Simulation summary

Q: What does r2SCAN+U give for Cr$_{5}$O$_{2}$(PO$_{4}$)$_{2}$ [P$\bar{1}$]?
A: The 3d-projected electron count per Cr site in the occupied bands is 4.4, the occupied Cr 3d band center relative to the valence band maximum is -1.59 eV, the 3p-projected electron count per P site in the occupied bands is 1.1, the occupied P 3p band center relative to the valence band maximum is -7.60 eV, the 2p-projected electron count per O site in the occupied bands is 5.1 and the occupied O 2p band center relative to the valence band maximum is -5.24 eV.

Q: What does r2SCAN give for La$_{2}$NiPdN [P4/mmm]?
A: The principal EFG component V$_{zz}$ at the La site is -27.7 ×10²¹ V/m², the lanthanum electric field gradient (EFG) asymmetry parameter is 0.05, the La NQCC (absolute value) is 138 MHz, the highest-frequency La NQR line is 29.6 MHz, the principal EFG component V$_{zz}$ at the Ni site is -5.13 ×10²¹ V/m² and the nickel electric field gradient (EFG) asymmetry parameter is 0.00.

Q: What does r2SCAN+rVV10 give for CaYAuTe$_{3}$ [P2$_{1}$/m]?
A: The band gap pressure coefficient is -51.5 meV/GPa, the calculated slope of E$_{g}$ versus the natural logarithm of volume is 2.18 eV, the calculated slope of the minimum direct gap vs. ln(V/V$_{0}$) is 2.68 eV and the modulus of hydrostatic compression is 42.2 GPa.

Task: estimate the r2SCAN result for TaFeIrAl [F$\bar{4}$3m].
Answer: real part of the dielectric constant at a wavelength of 633 nm 14 and imaginary part of the dielectric constant at a wavelength of 633 nm 17